DFT results

When a native Nb interstitial (Nbᵢ) in BaNb₂O₆ in Pbam is calculated with r²SCAN with HSE06 band edges (remark: further charges may be stable), the unpaired electrons (charge +5) is 0.00, the unpaired electrons (charge +3) is 0.00, the unpaired electrons (charge +2) is 1 and the unpaired electrons (charge +1) is 0.00.
We ran r²SCAN with HSE06 band edges on vanadium-site Mo (Mo_V) in CuMgVO₄ in Cmcm (remark: further charges may be stable) and found that its unpaired electrons (charge +1) is 0.00 and its unpaired electrons (charge 0) is 1.